amorphous SiO2 with a methylated surface, used as a model of SiOCH, having 2.8 Si-CH3 and 1.4 OH per square nanometer, reaction O-H* + NiCp2 → O-Ni(C5H5)* + CpH (NiCp2 = bis(cyclopentadienyl)nickel) at a full inhibitor layer of (dimethylamino)trimethylsilane (bound by SiMe3(NMe2) + H* → SiC3H9* + C2H7N; 0.7 per nm²), surface cell area 1.45 nm², p = 10 Pa
functional: transition-state theory on rev-vdW-DF2//r2SCAN+rVV10
remark: not checked against measurements; one patch of a glass that a learned potential made; the slab may have a lower form; with estimated vibrations
Arrhenius activation energy for reaction from the adsorbed state (250 °C): 1.17 eV
common logarithm of the forward reaction rate coefficient (per second, from the adsorbed state) at 250 °C: 0.4
log10 of the back-reaction rate constant in s⁻¹ at 250 °C: 6.8
Arrhenius activation energy of the gaseous product's desorption step, 250 °C: 0.75 eV
common logarithm of k_des in s⁻¹ for the volatile product at 250 °C: 9.6
log10 of the reaction probability at 250 °C: -11.7

bare cubic-phase TaN(100) with a distortion, reaction Ru(dmbd)(CO)3 → Ru(dmbd)(CO)2* + CO* (Ru(dmbd)(CO)3 = tricarbonyl(2,3-dimethylbutadiene)ruthenium), in-plane cell area 1.54 nm²
functional: rev-vdW-DF2//r2SCAN+rVV10
remark: r2SCAN+rVV10 missed its lab check on barriers; a lower path may exist; a structure isn't fully relaxed; an unconfirmed saddle; its electronic state is in doubt; the ideal slab's distortion is peculiar to this cell
saddle-point energy relative to the isolated reactants: -1.95 eV

bare Cu(111) versus amorphous HfO2 with 6.7 OH per nm², initial uptake of tetraisopropoxohafnium with no inhibitor, precursor at 10 Pa
functional: transition-state theory on optB88-vdW//r2SCAN+rVV10 (no better than guessing on published processes)
remark: r2SCAN+rVV10 missed its lab check on sticking probabilities; first steps on ideal surfaces, not a film's selectivity; one patch of a glass that a learned potential made; this approach missed its lab check on selectivity; uptake on Cu(111) may be too high; uptake on HfO2 may be too high
log10(R_Cu(111)/R_HfO2) for uptake at 150 °C: 0.0
log10(R_Cu(111)/R_HfO2) for uptake at 250 °C: -0.1
log10(R_Cu(111)/R_HfO2) for uptake at 350 °C: -0.8

Si(100)-2×1 fully covered by H–Si–Si–NH2 dimers with the same orientation along the row, reaction N-H* + Hf(MeCp)2Me(OMe) → N-Hf(MeCp)2(OMe)* + CH4 (Hf(MeCp)2Me(OMe) = methoxo(methyl)bis(methylcyclopentadienyl)hafnium), in-plane cell area 1.18 nm²
functional: r2SCAN+rVV10
dTS(H–C) of the bond formed in the reaction: 1.46 Å
dTS(Hf–N) of the bond formed in the reaction: 2.32 Å
dTS(N–H) of the bond cleaved in the reaction: 1.24 Å
dTS(Hf–C) of the bond cleaved in the reaction: 2.65 Å
lower bound on the imaginary frequency along the reaction coordinate at the transition state: 1127 1/cm
ZPE correction to the transition-state energy, relative to the separated reactants: -0.03 eV

clean TiN(100), reaction C6H13S* + H2 → HexSH + H* at a full inhibitor layer of hexanethiol (bound by HexSH → C6H13S* + ½ H2; 5.6 per nm²), in-plane cell area 1.78 nm²
functional: rev-vdW-DF2//r2SCAN+rVV10
remark: r2SCAN+rVV10 missed its lab check on layers' densities and losses; a higher saddle may lie on the way
saddle-point energy relative to the isolated reactants: 1.16 eV
largest on-path barrier, referenced to a local minimum along the path: 0.69 eV

clean (111) surface of copper, reaction C8H18O3P* + H2O → OctPO3H2 + OH* at a full inhibitor layer of octylphosphonic acid (bound by OctPO3H2 → PC8H18O3* + ½ H2; 5.4 per nm²), in-plane cell area 1.48 nm²
functional: rev-vdW-DF2//r2SCAN+rVV10
remark: r2SCAN+rVV10 missed its lab check on layers' densities and losses; other bonds change too
reaction energy before product desorption, relative to the separated reactants: 0.54 eV
overall energy change of reaction from isolated reactants to isolated products: 1.34 eV
gaseous product desorption energy: 0.81 eV

β-Si3N4(0001) with 6.0 OH and 6.0 NH per nm², carrying the product of O-H* + Mo(PhEt)2 → O-Mo(PhEt)(PhEt·H)*, H2 adsorbed, in-plane cell area 1.50 nm²
functional: r2SCAN+rVV10
remark: not checked against measurements; the reference surface relaxed to a lower form; the slab has a lower form
molecular E_ads, negative for exothermic adsorption: -0.07 eV

(110)-oriented W with a (2×1) superstructure of O in threefold hollows (one O per two surface W atoms), tricarbonyl(trimethylenemethane)ruthenium adsorbed on a full inhibitor layer of aniline (bound by aniline → C6H6N* + ½ H2; 3.5 per nm²), less one molecule per cell,, in-plane cell area 1.70 nm²
functional: transition-state theory on r2SCAN+rVV10
remark: not checked against measurements; with estimated vibrations
molecular desorption activation energy from the local Arrhenius slope at 250 °C: 0.87 eV
log10 of the frequency factor for molecular desorption in s⁻¹ at 250 °C: 17.6
log10 of the rate constant for non-dissociative desorption in s⁻¹ at 150 °C: 7.2
log10 of the rate constant for non-dissociative desorption in s⁻¹ at 250 °C: 9.2
log10 of the rate constant for non-dissociative desorption in s⁻¹ at 350 °C: 10.5

amorphous HfO2 bearing 6.7 fluorine atoms per square nanometer, reaction F* + MoOCl4 → Cl* + MoOFCl3, in-plane cell area 1.19 nm²
functional: r2SCAN+rVV10
remark: one patch of a glass that a learned potential made; the slab has a lower form
Cl–Hf bond length of the newly formed bond in the product: 2.35 Å

amorphous Al2O3 with 7.2 OH/nm², reaction SiMe2(NMe2)2 → SiMe2(NMe2)* + NMe2* (with one of the surface's OH pulled off it and onto the Si in the product's settled form, so that the unit has no bond to the surface; SiMe2(NMe2)2 = bis(dimethylamino)dimethylsilane), in-plane cell area 1.11 nm²
functional: ωB97M-V//r2SCAN+rVV10
remark: r2SCAN+rVV10 missed its lab check on barriers; one patch of a glass that a learned potential made; other bonds change too; the saddle covers only part of the step; the slab has a lower form
activation energy Ea referenced to the adsorbed state: 1.79 eV
saddle-point energy relative to the isolated reactants: 0.27 eV

clean (0001) surface of ruthenium, reaction Ru(EtCp)2 → C14H17Ru* + H* (by C-H scission; Ru(EtCp)2 = bis(ethylcyclopentadienyl)ruthenium) at a full inhibitor layer of (dimethylamino)dimethyl(octyl)silane (bound by SiMe2(nOct)(NMe2) → SiC12H28N* + ½ H2; 1.9 per nm²), in-plane cell area 1.57 nm²
functional: r2SCAN+rVV10
Bader partial charge on the reacting C atom in the transition-state structure: -0.26 e
Bader partial charge on the reacting H atom in the transition-state structure: -0.02 e

wurtzite-type CoO(0001) surface with a bridging OH coverage of 5.7 nm⁻² (model of the native oxide of Co), reaction O-[C6H11]* + MoCl5 → O-MoCl4* + [C6H11]Cl* at a full inhibitor layer of 3-hexyne (bound by hexyne + H* → C6H11*; 2.8 per nm²), in-plane cell area 1.40 nm²
functional: optB88-vdW//r2SCAN+rVV10
remark: not checked against measurements; a higher saddle may lie on the way; an unconfirmed saddle; other bonds change too; this method nearly closes the oxide's gap
saddle-point energy relative to the isolated reactants: 1.42 eV

clean (110) surface of molybdenum, reaction [C4H9S]* + Si(OH)(OtBu)3 → OH* + [C4H9S]Si(OtBu)3 (Si(OH)(OtBu)3 = tris(tert-butoxy)(hydroxy)silane) at a full inhibitor layer of butanethiol (bound by BuSH → C4H9S* + ½ H2; 5.9 per nm²), surface cell area 1.54 nm², p = 10 Pa
functional: transition-state theory on r2SCAN+rVV10
remark: not checked against measurements; a surface atom is drawn up, over an unknown barrier; an inhibitor lifts off the surface, over an unknown barrier; from a constrained structure, not a true saddle; the final products' energy is unknown; with estimated vibrations
log10 of the net turnover frequency in s⁻¹ at 150 °C, neglecting competing reactions: -104.3
log10 of the net turnover frequency in s⁻¹ at 250 °C, neglecting competing reactions: -85.1
log10 of the net turnover frequency in s⁻¹ at 350 °C, neglecting competing reactions: -72.0

amorphous MoO3 with 4.1 OH per nm² (a model of molybdenum's native oxide), reaction Ru(tmm)(CO)3 → Ru(tmm)(CO)2* + CO (Ru(tmm)(CO)3 = tricarbonyl(trimethylenemethane)ruthenium) at a full inhibitor layer of butylphosphonic acid (bound by BuPO3H2 + OH* → PC4H10O3* + H2O; 3.4 per nm²), less one molecule per cell,, 1.46 nm² cell, gas at 10 Pa
functional: transition-state theory on r2SCAN+rVV10
remark: not checked against measurements; a structure isn't fully relaxed; from a constrained structure, not a true saddle; one patch of a glass that a learned potential made; the reference layer relaxed to a lower form; with estimated vibrations
log10 of the net turnover frequency in s⁻¹ at 150 °C, neglecting competing reactions: -20.8
log10 of the net turnover frequency in s⁻¹ at 250 °C, neglecting competing reactions: -16.8
log10 of the net turnover frequency in s⁻¹ at 350 °C, neglecting competing reactions: -14.0

model ruthenium native oxide, disordered RuO2 on Ru(0001), OH density 3.8 per nm², reaction C3H9OSi* + H2O → C3H10OSi + OH* at a full inhibitor layer of (dimethylamino)trimethylsilane (bound by SiMe3(NMe2) + H* → SiC3H9* + C2H7N; 2.5 per nm²), in-plane cell area 1.57 nm²
functional: rev-vdW-DF2//r2SCAN+rVV10
remark: r2SCAN+rVV10 missed its lab check on layers' densities and losses; a structure isn't fully relaxed; its electronic state is in doubt; one patch of a glass that a learned potential made
reaction energy before product desorption, relative to the separated reactants: 0.30 eV
gaseous product desorption energy: 0.28 eV